First-principles data

At the PBEsol level, GdLuO3 [Pnma] shows a calculated energy gap of 2.96 eV.
At the HSE06 level, the (100) surface of Y5SnSe4 [I4/m] (film thickness 9.2 Å) shows a calculated energy gap of 0.00 eV.
At the PBEsol level, TiNb5W2Co4 [I4/mmm] shows a calculated energy gap of 0.00 eV.
According to PBEsol, the (110) surface of vacancy-ordered double perovskite rubidium hexabromopalladate [Fm-3m] (film thickness 10.9 Å) has a calculated energy gap of 0.58 eV.
According to LDA, the (110) surface of cubic potassium hexafluorogermanate (film thickness 11.6 Å) has a calculated energy gap of 6.05 eV.
According to HSE06, the (100) surface of ZrNbNO3 [P2_1] (film thickness 10.0 Å) has a calculated energy gap of 3.89 eV.
At the PBEsol level, the (110) surface of Ba2SrZn [P4mm] (8.5 Å film) shows a calculated energy gap of 0.00 eV.
According to HSE06+D3, an atomically thin sheet of ScAgP2Se6 [P-31c] (2L) has a calculated energy gap of 2.66 eV.
At the DD-RSH-CAM level, NaLi2Ca6N3Se3 [C2/m] shows a calculated energy gap of 2.07 eV.
At the rev-vdW-DF2 level, Y4Po3Te [Pm-3m] shows a calculated energy gap of 0.00 eV.
According to HSE06, platinum dibismuthide (PtBi2) [Pnnm] has a calculated energy gap of 0.00 eV. Measurements on PtBi2 (phase not stated) find a band gap of 0 eV (a metal, no gap).
According to HSE12s, the (10-10) surface of Cd6SSe5 [P31m] (6.4 Å film) has a calculated energy gap of 2.69 eV.
According to PBEsol, CsVAsPS7 [P1] (remark: doubtful: the gap is so narrow that the bands may be crossed or inverted) has a calculated energy gap of 0.12 eV.
According to PBEsol, the (001) surface of Pt5Ni4 [C2/m] (7.6 Å film) has a calculated energy gap of 0.00 eV.
According to PBEsol, Ca2ScIn3O8 [Cm] has a calculated energy gap of 2.41 eV.
According to HSE06, IrCoGe4 [P4/mmm] has a calculated energy gap of 0.00 eV.
According to HSEsol, the (010) surface of SrMg5In2 [Immm] (13.0 Å film) has a calculated energy gap of 0.00 eV.
At the HSE06 level, the (100) surface of Ba4Bi2S [C2/m] (film thickness 12.3 Å) shows a calculated energy gap of 0.54 eV.
According to GLLB-SC, the (001) surface of ZnAs2 [P43212] (14.5 Å film) has a calculated energy gap of 2.05 eV. Measurements on bulk ZnAs2 (P21/c) find a band gap of 0.92 eV.
According to SCAN+rVV10, TiTa6W [Pm-3] has a calculated energy gap of 0.00 eV.
According to HSE06+D3, an atomically thin sheet of NbS2F2 [P-1] (2L) has a calculated energy gap of 2.87 eV.
At the HSE06 level, the (010) surface of Cu2SbTe3 [Cc] (film thickness 14.7 Å) shows a calculated energy gap of 0.00 eV.
According to DD-r2SCANH, AlZn2SbO6 [R3] has a calculated energy gap of 4.91 eV.
According to HSE06, BaTeI [Immm] has a calculated energy gap of 1.78 eV.
According to r2SCAN, Sc3CoZn2 [P4/mmm] has a calculated energy gap of 0.00 eV.
At the PBEsol level, the (11-20) surface of SrPdSb [P-6m2] (film thickness 9.1 Å) shows a calculated energy gap of 0.00 eV.
According to HSE06, Zr4PtAg [P4/mmm] has a calculated energy gap of 0.00 eV.
At the r2SCAN level, the (100) surface of RhSnTe [P2_1/c] (film thickness 11.8 Å) (remark: doubtful: the gap is so narrow that the bands may be crossed or inverted) shows a calculated energy gap of 0.10 eV.
At the HSE06 level, a slab model of the (110) surface of Hf2Pt3Pd (thickness of about 7 Å, with substitution of the outermost Pd by Ni) shows a calculated energy gap of 0.00 eV.
According to HSEsol, the (110) surface of Sc5AuAl4 [P4/mmm] (film thickness 4.8 Å) has a calculated energy gap of 0.00 eV.
According to GW (G0W0@r2SCAN), ZrSHBr [R3m] has a calculated energy gap of 3.27 eV.
According to HSE06, the (101) surface of Rh5Cu [P4/mmm] (film thickness 7.8 Å) has a calculated energy gap of 0.00 eV.